First-principles data

Hf at the Σ7 (321)[-111] symmetric tilt grain boundary in bcc Mo, substituting for Mo 0.8 Å from the boundary plane, one solute atom per 0.93 nm² by r²SCAN (remark: this method missed its lab check) -> segregation energy from a substitutional site in bulk Mo (negative if bound) -0.09 eV
interfacial Y in the Mo(110)/Al2O3(0001) coincidence interface (alpha polymorph of Al2O3, Al-terminated), most open Mo site substituted (one solute per 0.77 nm²), 11:4 commensurate cells, misorientation 7.1°, Al2O3 strains 2.4% and -3.9% by r²SCAN (remark: not checked against measurements; an idealized interface, with no sites tried inside the Al2O3; the cell's two interfaces act on each other across the thin layer; the solute relaxes over 1 Å off that site) -> segregation energy from a substitutional site in bulk Mo (negative if bound) -1.51 eV
Bi at the coincidence interface of Mo(110) with O-terminated α-quartz SiO2(0001), one solute atom per 1.19 nm², matched at 17:6 surface cells, rotated by 4.7°, SiO2 strained by -0.9% and -4.3% by GGA-PBEsol (remark: not checked against measurements; an idealized interface, with no sites tried inside the SiO2; the partner has distorted) -> segregation energy from a substitutional site in bulk Mo (negative if bound) (most stable site) -1.97 eV